Simulation summary

PrRh3B in Pm-3m, (221) surface by DFT-r2SCAN → work function φ 3.8 eV
Rb2Zn5Sb4 in Cmcm, No. 63 by r2SCAN+rVV10 → plasma energy along the b direction 0.46 eV, c-axis plasma frequency 0.56 eV, maximum plasma frequency over all directions 0.66 eV
Nb3N2 in R-3c, No. 167 by DFT-r2SCAN → net magnetization 0.0 μ_B/atom
MnZrO3 in R-3, No. 148 by r2SCAN+U → net magnetization 0.0 μ_B/atom
Cd3Ga2Ge3O12 garnet by DFT-r2SCAN → shear elastic modulus 71 GPa, E 184 GPa
LiLa2SbO6 in P21/c by DFT-HSE06 → net magnetization 0.0 μ_B/atom
Zn2SiO4 in I-42d, No. 122 by r2SCAN+rVV10 → calculated band-gap energy 3.4 eV [expt.: Zn2SiO4 (willemite, R-3): band gap 5.4 eV]
aeschynite-type CaTa2O6 by DFT-r2SCAN → calculated minimum vertical gap between the valence and conduction bands 4.09 eV
Ba5NbN5 in Pbcm by DFT-HSE06 → calculated band-gap energy 1.9 eV
LaCO in C2/m, No. 12 by DFT-r2SCAN → shear elastic modulus 27 GPa, E 74 GPa
NaGeBO4 in I-4, No. 82 by DFT-HSE06 → calculated band-gap energy 6.5 eV
wurtsalt ZnZrN2 in P3m1 by DFT-r2SCAN → hydrostatic charge constant (d_h) 0.7 pC/N, minimum principal piezoelectric strain coefficient for a field along the polar axis -0.42 pC/N, maximum shear piezoelectric coefficient 23.5 pC/N, maximum thickness-shear electromechanical coupling coefficient k² 8.5 %
CdSc2O4 in Fd-3m by an optimally tuned hybrid with spin-orbit coupling → calculated band-gap energy 5.2 eV
Li5YS4 in P2/m, No. 10 by DFT-r2SCAN → bulk elastic modulus 49 GPa
Ba2SrWO6 in C2/m by DFT-r2SCAN → net magnetization 0.0 μ_B/atom
KMn6O12 in I4/m, No. 87 by r2SCAN+U, with HSE06's ε∞ → static dielectric constant κ 14
LiSnP in R-3m by DFT-r2SCAN → calculated band-gap energy 0.0 eV
NdCu4Hg in F-43m, No. 216 by DFT-PBEsol → mass density 10.66 g/cm³, energy relative to competing phases -8 meV/atom, Fermi-level density of states 0.49 per eV per atom
wurtzite GaSb in P63mc, (21-30) surface by DFT-r2SCAN → surface energy per unit area 0.5 J/m2
scheelite ThGeO4 by DD-RSH-CAM with spin-orbit coupling → offset of the lowest direct gap above the band gap calculated with DD-RSH-CAM 0.00 eV
Mg(OH)F in Pnma, No. 62 by derived from AMSET without the carriers' screening of phonons (r2SCAN's bands fitted to HSE06's, with spin-orbit coupling), and from the phonons' Boltzmann equation (r2SCAN) → dimensionless figure of merit at 600 K, optimized over hole concentration, with the phonon thermal conductivity scaled from 300 K 0.0217
(100)-oriented BiIrO4 surface in C2/c, No. 15 by DFT-r2SCAN → surface energy per unit area 0.8 J/m2
dolomite-type BaTi(BO3)2 by Boltzmann equation in the hybrid HSE06 → relative weight of the Wigner coherence term in κ_lat at 300 K (BTE with the HSE06 hybrid functional) 13.37 %, ratio of κ_L along the most conductive direction to that along the least conductive at 300 K (Boltzmann transport, HSE06) 3.23, κ_L along the lowest-κ direction at 300 K (HSE06, BTE) 1.30 W/(m K), average frequency-normalised phonon broadening at 300 K at the HSE06 level 3.6 %, average κ_L at 300 K (HSE06, BTE) 3.24 W/(m K)
WTe3O12 in R-3, No. 148, temperature: 300 by r2SCAN+rVV10 → lattice thermal conductivity κ_L in the c direction at 300 K from the phonon BTE with the r2SCAN functional 43.97 W/(m K)
γ-Ca2SiO4 in Pnma, No. 62 by DFT-HSE06 → calculated minimum vertical gap between the valence and conduction bands 6.06 eV, mass density 2.97 g/cm³, energy relative to competing phases -35 meV/atom [expt.: density 2.96 g/cm³ (γ, powder, X-ray diffraction)]
spinel Lu2CdSe4 by strained cells' stresses (r2SCAN+rVV10) → longitudinal (P-wave) modulus fed into AMSET 90 GPa
stannite Cu2CdSiTe4 in I-42m, No. 121 by r2SCAN+rVV10 → mean atomic volume 28 Å3/atom
(021)-oriented Ba2YInTe5 surface in Cmc2_1, No. 36 by DFT-r2SCAN (remark: perhaps lowered by a distortion) → surface energy per unit area 0.4 J/m2
MgTa2O6 in P4_2/mnm, No. 136 by r2SCAN with the gap of HSE06, with independent particles → largest principal value of the long-wavelength refractive index n_∞ 2.16, single-oscillator energy E_0 8.6 eV
Nb5W in Cmmm, No. 65 by DFT-r2SCAN → bulk elastic modulus 194 GPa
Ta2Pd3Se8 in Pbam, No. 55 by r2SCAN+rVV10 → calculated band-gap energy 0.7 eV
CuMg2InSe4 in Pmn2_1, No. 31 by r2SCAN+rVV10 → enthalpy of formation -1.0 eV/atom